Simulation summary

gas-phase reaction MoO2Br2 + cyclo[OSiH2OSiH2OSiH2OSiH2] → MoO2(OSiH2OSiH2OSiH2OSiH2Br)Br, second reactant: a molecular model of a siloxane ring of four Si; surface modeled: silica by PW6B95-D3(BJ)//ωB97X-D3(BJ) (remark: not checked against measurements) -> reaction enthalpy at 298 K -1.6 kJ/mol
gas-phase reaction Y(OEt)3 + H2O → Y(OH)(OEt)2 + EtOH by ωB97M-V//PBE0-D3(BJ) (remark: not checked against measurements) -> reaction enthalpy at 298 K 4.4 kJ/mol, Gibbs energy of reaction at 298 K and 1 bar -2 kJ/mol, Gibbs energy of reaction at 500 K and 1 bar -8 kJ/mol, Gibbs energy of reaction at 700 K and 1 bar -14 kJ/mol